First-principles data

At the PBE0-D3(BJ)//ωB97X-D3(BJ) level, gaseous MnCp(CO)(NH3) (name: ammine(carbonyl)(cyclopentadienyl)manganese) (remark: not checked against measurements) shows an anion vertical detachment energy (the anion is in loosely held pieces) of 1.14 eV. According to B2GP-PLYP-D3(BJ)//ωB97X-D3(BJ), gaseous BCl2(NC4H8) (name: dichloro(pyrrolidino)borane) (remark: not checked against measurements; the ion is at best metastable) has an anion vertical detachment energy of 0.67 eV. According to B2GP-PLYP-D3(BJ)//ωB97X-D3(BJ), gaseous Cr(C6H6)(CO)2 (name: (benzene)dicarbonylchromium) (remark: not checked against measurements; spin-contaminated) has an anion vertical detachment energy of 1.17 eV. According to PBE0-D3(BJ)//ωB97X-D3(BJ), gaseous Fe(CO)4(PMe3) (name: tetracarbonyl(trimethylphosphine)iron) (remark: not checked against measurements) has an anion vertical detachment energy (the anion is in loosely held pieces) of 3.01 eV.